Computed values

When trigonal Mg₃Zn₃Se₅Te in No. 156 is calculated with r²SCAN, the wavenumber of the lowest-lying optical phonon at the Brillouin zone centre (negative if imaginary) is 27.19 cm⁻¹.